The (110) surface of TiAu3Zn2 in P4/mmm (6.5 Å film) was studied in DFT-HSE06, where its magnetic moment per atom equals 0.24 μ_B/atom.

A (100) slab of Pd2CeSi2 in I4/mmm, #139 (6.2 Å film) was studied in PBEsol+SOC, where its magnetic moment per atom equals 0.13 μ_B/atom.